Calculated properties

[rev-vdW-DF2] hydroxylated α-Al2O3(0001), with 15.3 bridging OH per nm², band of the antisymmetric Al-C stretch of CH3 bonded to Al (mixed with the rock of CH3 bonded to Al; the higher in wavenumber of 2 such; 2 modes per cell) at the reacting site after the step O-SiMe3* + Al2Me6 → O-Al2Me5* + SiMe4 (earlier: SiMe3(NMe2) binds at O-H and loses NMe2 as HNMe2), 1.4 nm² cell (remark: such values missed their lab check in r2SCAN+rVV10; the product may have lower forms): intensity-weighted ⟨ν̃_harm⟩ = 630 cm⁻¹
[DFT-r2SCAN] zinc-blende InP in F-43m, Be on In's site next to P on In's site, charge +1, Cs symmetry, local vibrational mode: the 4th highest of 14 found about its light atoms (remark: further local modes may be missing; the cell may be too small): harmonic vibrational frequency = 380 cm⁻¹
[DFT-PBEsol] β-Si3N4(0001) (NH2: 6.0 nm⁻², NH: 6.0 nm⁻²), band of the rock of NH2 bonded to Si (mixed with the motion of the slab's own bonds; 7 modes per cell) at the reacting site before the step N-H* + MoCl5 → N-MoCl4* + HCl, slab model with a cell area of 1.5 nm² (remark: such values missed their lab check in r2SCAN+rVV10): intensity-weighted ⟨ν̃_harm⟩ = 873 cm⁻¹
[PBEsol at r2SCAN's lattice] CuAu-I ordered As2GaIn in P-4m2, complex formed by silicon replacing indium and an indium vacancy (Si_{In}–V_{In}), In and Ga in alternate (001) planes (the real alloy is mostly random), charge -2, Cs symmetry, local vibrational mode: the highest of 3: ω_harm (64-site cell, 1 k-point) = 363 cm⁻¹